Simulation summary

compound, case, method, remark, Ω_rel for q = -2 with EF at the valence-band maximum [Å3], "relaxation volume ΔV_rel of the -2 charge state, Fermi energy at the conduction band edge [Å3]", "dE_f/dε_∥ ((001) biaxial strain, tension positive, charge state -2, EF = E_VBM) [meV/%]", "formation energy change per unit tensile strain under [100] uniaxial stress, q = -2, EF at the valence band maximum [meV/%]"
baddeleyite-type hafnium oxide, "Sr substituting for Hf adjacent to S substituting for O, in its lowest form at each charge", DFT (r2SCAN), not checked against measurements, 17.2, 15.5, -565, -158